Simulation summary

rev-vdW-DF2 predicts that NbF* + * → Nb* + F* on Si-terminated NbSi2(10-12), with * a surface site (remark: the saddle has no imaginary mode on a rigid slab; an earlier saddle may be higher) has a breaking Nb-F bond distance at the TS of 2.82 Å, a net charge on the adsorbate at the saddle point (Bader partitioning) of -0.19 e and a ΔE_ZPE‡ for the forward reaction of -0.01 eV.